crystal  symmetry  functional  theoretical band gap after filling with lithium [eV]
GdY3V4O16  C222  r²SCAN+U  1.03